Simulation summary

DFT (r2SCAN) gives Sn on Ga's site next to a vacancy of Ga in zinc-blende GaAs in F-43m (charge -2) (remark: such values missed their lab check; one k-point can split like atoms by about 0.3 eV) an initial-state As 3d core-level shift ΔEB with respect to the perfect crystal for the atom at 1.3 Å from the defect centre of -0.65 eV, an initial-state As 3d core-level shift (CLS) in binding energy vs. pristine bulk, mean over 2 atoms 2.9 Å from the defect centre of -1.11 eV, an initial-state As 3d core-level shift (CLS) in binding energy vs. pristine bulk, mean over 2 atoms 3.3 Å from the defect centre of -0.19 eV, an initial-state As 3d core-level shift ΔEB with respect to the perfect crystal for the atom at 3.9 Å from the defect centre of -1.11 eV and an initial-state As 3d core-level shift ΔEB with respect to the perfect crystal for the atom at 4.4 Å from the defect centre of -0.07 eV.

DFT (r2SCAN) predicts that the hydrogen-hydrogen pair (H_i–H_i) in cubic AsB in F-43m (charge 0) (remark: such values missed their lab check) has an initial-state As 3d core-level shift (CLS) in binding energy vs. pristine bulk, mean over 3 atoms 2.0 Å from the defect centre of -0.15 eV, an initial-state As 3d core-level shift ΔEB with respect to the perfect crystal for the atom at 2.9 Å from the defect centre of 0.03 eV, an initial-state As 3d core-level shift (CLS) in binding energy vs. pristine bulk, mean over 3 atoms 3.5 Å from the defect centre of -0.05 eV and an initial-state As 3d core-level shift (CLS) in binding energy vs. pristine bulk, mean over 3 atoms 4.9 Å from the defect centre of -0.11 eV.